Computed values

Formula  Symmetry  System  Theory  Remark  Result
anatase TiO2  I41/amd, #141  Ti vacancy defect (v_Ti), spin state with total moment 2 μB for defect charge 0 and 1 μB for defect charge -1, metastable form of the defect at charge -1  HSE06 + one-dimensional multiphonon theory  one charge is never the lowest (negative U); the host also self-traps holes; from an extrapolated curve; other routes probably dominate; such values missed their lab check badly, and real capture can be far faster  direct multiphonon capture cross-section at 300 K (hole capture at charge -1) 9.1e-17 cm²; direct multiphonon capture cross-section at 150 K (hole capture at charge -1) 1.1e-16 cm²; direct multiphonon capture cross-section at 450 K (hole capture at charge -1) 9.3e-17 cm²; direct multiphonon capture coefficient at 300 K (hole capture at charge -1) 8.8e-10 cm³/s; activation energy of the capture cross-section near 300 K (hole capture at charge -1) 0.00 eV
AlAs  F-43m, #216  lattice As atom given an initial recoil energy, PKA coordinated by 4 Al, 144-atom supercell, 0 K, recoil direction [-0.2 -1 -0.57], 29° from the direction to a bonded neighbor, impact parameter 1.2 Å with the Al atom 2.1 Å ahead, single trajectory, PKA energy 29.7 eV  r2SCAN meta-GGA  not checked against measurements  energy stored in the relaxed damage 11.26 eV
non-crystalline In–Ga–Zn oxide with [In]:[Ga]:[Zn] = 3:2:1  -  In atom (bonded to 5 O; to 6 O without the defect; 2.14 Å from the defect) at an O vacancy (charge 0; the missing O was bonded to 4 In; nearest metals In at 1.7 Å, In at 2.1 Å, In at 2.1 Å, In at 2.3 Å and Ga at 3.3 Å)  LAK on r2SCAN geometries  such values missed their lab check, which had only other elements; a learned potential made the glass  quadrupole coupling C_Q of ¹¹⁵In 223 MHz
Ta-doped Σ9 (114)[1-10] symmetric tilt grain boundary of fcc Cu  -  areal solute density 1/1.08 nm⁻²  r2SCAN meta-GGA  only its sign was checked against measurements  Rice-Wang change in the work of separation per solute atom (negative if embrittling) (solute left where the cleavage finds it) 0.56 eV; change in the work of separation per area (solute left where the cleavage finds it) 0.08 J/m²
indium zinc oxide (amorphous, 1 In per 1 Zn)  -  Zn atom (bonded to 4 O; 2.72 Å from the defect) at interstitial H (charge -1; as a hydroxyl; nearest metals Zn at 2.5 Å, Zn at 2.7 Å, In at 2.8 Å, In at 2.8 Å and In at 3.0 Å)  HSE06 on r2SCAN geometries  such values missed their lab check; a learned potential made the glass; it may ionize in a larger cell; metals trap two of the electrons, and in HSE06 such forms are almost never as stable as charge +1  quadrupole coupling C_Q of ⁶⁷Zn 10.2 MHz
Pt  Fm-3m, #225  [011] step on the (100) surface, 10-fold coordinated Pt atom (neighbors within 3.32 Å) on the stepped (3 -1 1) surface with 4.2 Å wide terraces and unreconstructed single-layer steps  DFT (PBEsol)  -  outward displacement from the bulk site (normal to the vicinal surface) 0.12 Å; mean change in its bond lengths from the bulk 0.2 %; centre of its occupied d states (relative to the Fermi level) -2.99 eV
otherwise clean InAs(001)-β2(2×4)  -  reaction AsH3(g) + CH3* → AsH2* + CH4(g) (exchange with a surface group; the molecule's H atom bonds to the surface group's C atom, and the rest of the molecule stays on the surface) at a surface In atom at the trench's edge, a neighbouring As bears H, 2.96 nm² cell  RPBE//r2SCAN+rVV10  not checked against measurements  adsorption energy before reaction (negative if bound) 0.03 eV; reaction energy (from the separated reactants to the separated products) -0.62 eV; reaction energy (from the separated reactants to the separated products, at the best site found) -1.03 eV; reaction energy (from the separated reactants to the adsorbed products, before desorption) -0.47 eV; desorption energy of the gaseous product -0.14 eV
Al7BN8  Cm, #8  B-site Ca (Ca_B), atomically ordered alloy  r2SCAN meta-GGA  -  Bader charge of the Ca atom (defect charge -1) 1.43 e
alpha-quartz SiO2  P3221  Ge on Si's site next to interstitial Na, net spin 1 μB at charge 0 and 0 μB at charge -1, in a metastable form at charge -1  HSE06 hybrid DFT  one charge is never the lowest (negative U); such values missed their lab check  emission width at 0 K (hole capture at charge -1) 0.69 eV
gaseous AlBrI  -  name: bromoiodoaluminium  binary-encounter-Bethe (BEB) theory on G0W0 levels//ωB97X-D3(BJ)  not checked against measurements  total electron-impact ionization cross section at 10 eV 0.239 Å²; total electron-impact ionization cross section at 12 eV 1.40 Å²; total electron-impact ionization cross section at 15 eV 4.06 Å²; total electron-impact ionization cross section at 20 eV 7.57 Å²; total electron-impact ionization cross section at 30 eV 11.4 Å²; total electron-impact ionization cross section at 50 eV 13.3 Å²
amorphous Sc2O3 with one added Ru atom  -  charge q = +2, average of all cells  r2SCAN meta-GGA  a learned potential made the glass  Bader charge of Ru (at the start of migration) 1.02 e; net spin moment (at the start of migration) 1 μB; distance from Ru to its nearest atom (at the start of migration) 2.01 Å; strain energy of the glass (at the start of migration) 2.63 eV
Si2N2O  Cmc21, #36  Si-site Ti (Ti_Si), total spin moment of 1 μB in the -1 charge state and 2 μB in the -2 charge state  HISS  one charge is never the lowest (negative U); such values missed their lab check  vertical photoionization energy (electron release from charge -2) 1.48 eV; vertical emission energy if radiative (hole capture at charge -2) 5.95 eV
Si  Fd-3m, #227  La on an interstitial site at the Shockley partial with a 90° angle between Burgers vector and dislocation line, Burgers vector 1/6⟨112⟩, line along ⟨110⟩, glide plane (111), core structure: glide set, with the single-period reconstruction, one defect per 15.4 Å of line  r2SCAN meta-GGA  this method missed its lab check; the clean core has a lower form, which was corrected for  binding energy to the dislocation (positive if they attract, Fermi level 0.08 eV above the valence band) 2.96 eV; binding energy to the dislocation (positive if they attract, Fermi level 0.59 eV above the valence band) 2.64 eV
clean (110) face of InP  -  reaction Zn(CH3)2(g) → ZnCH3* + CH3* (dissociative adsorption; ZnCH3 goes to the P atom and CH3 to the In atom) at two top atoms that face each other across a trough (bare In and bare P), 1.47 nm² surface cell  transition-state theory on rev-vdW-DF2//r2SCAN+rVV10  r2SCAN+rVV10 missed its lab check on barriers  log10 of the rate of crossing the barrier in s⁻¹ (from the gas at 1 Torr, per free site, 550 °C) 4.5; log10 of the rate of crossing the barrier in s⁻¹ (from the gas at 1 Torr, per free site, 700 °C) 4.2; log10 of the rate constant of crossing the barrier in s⁻¹ (from the adsorbed state, 400 °C) 12.1; log10 of the rate constant of crossing the barrier in s⁻¹ (from the adsorbed state, 550 °C) 12.3
reaction Ir(EtCp)(chd)* → Ir(cyclo[C(CHCH3)CHCHCHCH])(chd)* + H* on Ir(211) precovered with 7.7 NH per nm²  -  1.82 nm² cell, chd: 1,3-cyclohexadiene  harmonic transition-state theory on optB88-vdW//rev-vdW-DF2  the same calculation in rev-vdW-DF2 missed its lab check on clean surfaces' barriers; may be too fast, as any rise to the separated fragments isn't counted  log10 of the reaction probability per collision from the gas (300 °C, if the layer doesn't block it) -0.1
C dangling bond (backed by three C, a C on a Si site of the top layer) with B in place of the C near the interface of SiO2 on the polar faces of 4H-SiC (model 4)  -  1.1 Å deep in 4H-SiC, interface 1, Si-face (0001) 4H-SiC/SiO2  HSE06 hybrid DFT  one site in one model; not checked against measurements  passivation reaction energy (negative if exothermic) exchanging atoms with α-rhombohedral B and graphite (Fermi level at mid-gap of 4H-SiC) -2.91 eV
gallium zinc oxide (amorphous, 1 Ga per 5 Zn)  -  O atom (bonded to 1 Ga and 3 Zn at 1.88 to 2.07 Å), melt-quench model no. 6, without defects  LAK on r2SCAN geometries  such values missed their lab check; a learned potential made the glass; the sign means little, as η is near 1  quadrupole coupling C_Q of ¹⁷O 2.72 MHz
Al(N(CH3)2)2(MeCp) adsorbed on Al-terminated D023-ZrAl3(110)  -  -  detailed balance with unit sticking on optB88-vdW//rev-vdW-DF2  the same calculation in rev-vdW-DF2 missed its lab check on binding energies  log10 of the desorption rate constant in s⁻¹ (200 °C) -10.9; log10 of the desorption rate constant in s⁻¹ (300 °C) -5.3; log10 of the desorption rate constant in s⁻¹ (400 °C) -1.4
amorphous Ga-Zn oxide (Ga:Zn = 1:1)  -  O atom (bonded to 2 Ga and 2 Zn at 1.89 to 2.22 Å), defect-free, quenched sample 8  r2SCAN with semicore states  such values missed their lab check; a learned potential made the glass  quadrupole coupling C_Q of ¹⁷O 2.92 MHz
free-standing (001) slab of monoclinic (P21/c) HfO2 with 6 cation layers  -  (2×1) surface supercell, unpassivated, 1 Ba_Hf + 1 V_O per 53 Å², dopants in the central layers  one-shot HSE06 on r2SCAN+rVV10 orbitals and geometries  not checked against measurements; the k-mesh can miss a band edge  ionisation energy (face with the higher vacuum level) 8.16 eV; ionisation energy (face with the lower vacuum level) 8.05 eV; electron affinity (face with the higher vacuum level) 2.87 eV; electron affinity (face with the lower vacuum level) 2.76 eV; calculated band gap (counting any surface states) 5.29 eV
wet-chemical scission of the gallium silicate model compound Ga(OH)2(H2O)–OSi(OH)3 at its Ga–O bond by aqueous H2O2 along a pathway that conserves the O–O bond  -  1 M etchant, 3 more waters treated explicitly, bond from the metal to the incoming group forms first  PBE0-D3(BJ)/SMD//B3LYP-D4  this method missed its lab check; the change with temperature is unreliable; the metal has fewer neighbors than in many solids, so may react far more easily than its film; the metal may hold too few waters; ωB97M-V's barriers on metals are below measured ones; forms with a further bridge, which can be much lower, were left out  log10 of the Eyring rate per bond in s⁻¹ (80 °C, 1 mol/L of etchant) 4.9
hydroxylated h-La2O3(0001) (10.0 OH nm⁻²)  -  band of the O-H stretch of weakly hydrogen-bonded OH bonded to two La (one mode per cell) at the reacting site before the step O-H* + HfCl4 → O-HfCl3* + HCl, cell area 1.2 nm²  DFT (PBEsol)  one of several forms of this termination  mean length of the stretching bonds 0.973 Å
amorphous In-Zn oxide (In:Zn = 2:1)  -  In atom (bonded to 6 O; to 5 O without the defect; 3.00 Å from the defect) at interstitial H (charge -1; as a hydroxyl; nearest metals Zn at 2.4 Å, Zn at 2.5 Å, In at 2.7 Å, In at 2.8 Å and In at 3.0 Å)  r2SCAN meta-GGA  such values missed their lab check, which had only other elements; a learned potential made the glass; metals trap two of the electrons, and in HSE06 such forms are almost never as stable as charge +1; includes a lasting rearrangement of the glass  quadrupole coupling C_Q of ¹¹⁵In -168 MHz; field-gradient asymmetry η 0.30
beta-SiC  -  Si-site Rh (Rh_Si), 3C polytype, charge 0, spin 1/2, about C3v symmetry, nucleus: Si with 4 C at 1.86 to 1.89 Å, 3.1 Å from the atom with the most spin, mean of 3 alike  PBEsol on HSE06 geometries  the isotropic part lacks core polarization  isotropic ²⁹Si hyperfine coupling a 4.90 MHz; axial ²⁹Si hyperfine coupling b (A∥ = a + 2b) -0.14 MHz
gaseous TiOF2  -  name: difluorooxotitanium  binary-encounter-Bethe (BEB) theory on G0W0 levels//ωB97X-D3(BJ)  not checked against measurements  electron-impact ionization rate coefficient (Maxwellian electrons, kT = 2 eV) 4.3e-17 m³/s; electron-impact ionization rate coefficient (Maxwellian electrons, kT = 3 eV) 5.7e-16 m³/s; electron-impact ionization rate coefficient (Maxwellian electrons, kT = 5 eV) 5.3e-15 m³/s; electron-impact ionization rate coefficient (Maxwellian electrons, kT = 10 eV) 3.6e-14 m³/s
vacant oxygen site near the boundary between (11-20)-oriented ZnO and its amorphous Al2O3 overlayer  -  5.3 Å into the amorphous Al2O3 from interface 1, total charge 0, reaction: the O vacancy + H2 → 2 H on its cations  HSE06 hybrid DFT  one path at one site in one model; not checked against measurements  forward barrier 0.76 eV; reverse barrier 1.80 eV; reaction energy (final less initial state) -1.04 eV
a shorted capacitor of monoclinic (P21/c) Hf0.5Zr0.5O2 (001) between N-ended TiN(111) electrodes  -  8 cation planes thick, ordered alloy, clamped to the polar phase's lattice, twofold axis a along the polar phase's long axis, rock-salt TiN strained to fit the film, abrupt single-domain model, at the narrower of its two interfaces  r2SCAN+rVV10  not checked against measurements; an electrode reconstructed; the film reconstructed here  distance from the film's outermost cations to the electrode's first plane 3.04 Å; buckling of the electrode's first plane 0.30 Å; Bader charge of the nearer half of the electrode -0.20 e/nm²; mean Bader charge of the film's outermost O -1.27 e; greatest height of the film's O beyond its outermost cations 0.86 Å
a Si vacancy near the interface of Si2N2O on Si(001)  -  5.0 Å into the Si from interface 2, at a site bonded to 4 Si  HSE06 hybrid DFT  one site in one model; a nearby site is lower; a lower state of another sort isn't counted; this method missed its lab check; includes rebonding  vertical level above valence band of Si (charge 0 to -1) 1.21 eV; relaxation energy after the vertical transition (charge 0 to -1) 0.29 eV; vertical level above valence band of Si (charge -1 to 0) 0.61 eV; relaxation energy after the vertical transition (charge -1 to 0) 0.32 eV; mass-weighted displacement ΔQ between the charge states (0/-1) 3.7 amu^½ Å
reaction Rh(CH2CHCHCH2)(Cp)* + O* → Rh(CH2CHCHCH2)* + cyclo[CH(O)CHCHCHCH]* on Rh(100)  -  -  optB88-vdW//rev-vdW-DF2  this method puts whole depositions too far uphill; an adsorbate's ring lies on the surface, and has nearly left its metal  reaction energy (each species adsorbed separately) -0.10 eV
amorphous HfO2 film on amorphous InGaZnO4  -  Ga atom (bonded to 4 O at 1.82 to 1.88 Å; 2.7 Å from the defect's centre; 5.8 Å into the amorphous InGaZnO4 from the other interface) at an O vacancy (charge +2; 6.5 Å into the amorphous InGaZnO4 from the interface) in a stack  PBEsol ΔSCF on HSE06 geometries  atoms' shifts narrowly missed their lab check; one small model of the interface  core-level Ga 2p binding-energy shift (relative to the mean line inside the amorphous InGaZnO4 without the defect) 0.68 eV; initial-state part of the Ga 2p shift (relative to the mean line inside the amorphous InGaZnO4 without the defect) 0.65 eV; final-state (screening) part of the Ga 2p shift (relative to the mean line inside the amorphous InGaZnO4 without the defect) 0.03 eV
MoP  P-6m2, #187  Mo-site Ir (Ir_Mo), chemical-potential range limited by precipitation of the pure elements or by vacancies forming spontaneously, without other compounds as competing phases  RPBE on r2SCAN geometries  not checked against measurements  solution energy (Mo-rich, Ir from bulk Ir) 1.65 eV; solution energy (P-rich, Ir from bulk Ir) 0.40 eV
zinc blende ZnO doped with Sc on 12.5% of cation sites, charge-compensated by cation vacancies on 6.25% of cation sites  -  zero stress, one Zn39Sc6O48 special quasirandom structure (SQS)  r2SCAN meta-GGA  -  lattice constant a 4.548 Å